DFT results

CaFeOS [P6_3mc] was studied in r2SCAN, where its D_calc equals 3.51 g/cm3, its decomposition energy (negative if stable) equals 44 meV per atom and its energy of cohesion equals 5.04 eV per atom.